HfTiN [P3m1, trigonal]; PET-OMat-S (machine-learned potential); bulk modulus: 161 GPa
InBiS$_{2}$ [R3m, rhombohedral]; PET-OMAD-S (machine-learned potential); bulk modulus: 37 GPa
trigonal potassium hexahydridosilicate; GGA-PBEsol; bulk modulus: 21 GPa
Ga$_{5}$N$_{4}$As [I-4m2, tetragonal]; PET-OMAD-S (machine-learned potential); bulk modulus: 143 GPa
Cd$_{2}$Mg$_{3}$S$_{3}$Se$_{2}$ [Imm2, orthorhombic]; PET-OMAD-S (machine-learned potential); bulk modulus: 53 GPa
LuZnGa$_{2}$ [P4/mmm, tetragonal]; GGA-PBEsol; bulk modulus: 85 GPa
Cu$_{2}$TeS [Cmc2$_{1}$, orthorhombic]; GGA-PBEsol; bulk modulus: 59 GPa
Ta$_{2}$Mo$_{3}$ [R-3m, rhombohedral]; HSE06; bulk modulus: 256 GPa
Ga$_{4}$SiGeSe$_{2}$ [I-4, tetragonal]; PET-MAD-S 1.6+D3(BJ) (machine-learned potential); bulk modulus: 61 GPa
Sc$_{3}$Ru$_{2}$Al [P4/mmm, tetragonal]; SG4; bulk modulus: 121 GPa
Sr$_{2}$AuO$_{2}$Cl [R-3m, rhombohedral]; MACE-MPA-0 (machine-learned potential); bulk modulus: 46 GPa
AuPSe$_{4}$ [P-1, triclinic]; PET-OMat-S+D3(BJ) (machine-learned potential); bulk modulus: 18 GPa
TiTaPtAl3 [Amm2]; GGA-PBEsol; bulk modulus: 161 GPa
Au$_{5}$AgGa [P4/mmm, tetragonal]; PET-OMAD-S (machine-learned potential); bulk modulus: 133 GPa
MnRhPtAl [F-43m, cubic]; MACE-MPA-0 (machine-learned potential) (remark: doubtful: the cell is unstable against strain in DFT); bulk modulus: 200 GPa
TiTa$_{2}$W$_{3}$ [P4/mmm, tetragonal]; EAM (force field); bulk modulus: 227 GPa
Sr2PtP [Amm2]; GGA-PBEsol; bulk modulus: 54 GPa
TlK4CuO2S [P4/mmm]; MACE-MPA-0 (machine-learned potential); bulk modulus: 24 GPa
InGa$_{3}$P$_{2}$Sb$_{2}$ [P-4m2, tetragonal]; PET-MAD-S 1.6 (machine-learned potential); bulk modulus: 59 GPa
Hf$_{3}$Ru$_{2}$Fe [P4/mmm, tetragonal]; MACE-MPA-0 (machine-learned potential); bulk modulus: 184 GPa
Ca$_{2}$AuAl$_{7}$ [P4mm, tetragonal]; PET-OMAD-S (machine-learned potential); bulk modulus: 64 GPa
Al$_{5}$As$_{4}$Sb [R3m, rhombohedral]; PET-OMAD-S (machine-learned potential); bulk modulus: 62 GPa
BaAgGa$_{3}$ [I-4m2, tetragonal]; GGA-PBEsol; bulk modulus: 57 GPa
Na$_{2}$CaCl$_{4}$ [Cmmm, orthorhombic]; GGA-PBEsol; bulk modulus: 16 GPa
BiInSb$_{2}$Te$_{6}$ [Imm2, orthorhombic]; r²SCAN; bulk modulus: 44 GPa
LuScTe [P4/nmm, tetragonal]; GGA-PBEsol; bulk modulus: 76 GPa
Cs$_{2}$VMnF$_{6}$ [Fm-3m, cubic]; SevenNet-0 (machine-learned potential); bulk modulus: 56 GPa
Na$_{2}$HfWO$_{6}$ [R-3, rhombohedral]; HISS+SOC; bulk modulus: 147 GPa
Ta$_{3}$Ga$_{2}$ [P4/mbm, tetragonal]; PET-OMAD-S (machine-learned potential); bulk modulus: 184 GPa
Y$_{2}$Al$_{2}$Se [R-3m, rhombohedral]; GGA-PBEsol; bulk modulus: 74 GPa
Pb$_{3}$ZnSe$_{2}$Te$_{2}$ [Amm2, orthorhombic]; GGA-PBEsol; bulk modulus: 40 GPa
LiZrIn6 [P4/mmm]; GGA-PBEsol; bulk modulus: 61 GPa